DFT results

Formula; Symmetry; System; Method; net atomic charge of Se from Bader analysis, defect charge state +1 [e]
YAl3N4; Cm; Se on N's site, an ordered alloy, on the 2a site with 4 Al neighbours at a mean 2.02 Å; r²SCAN; -1.63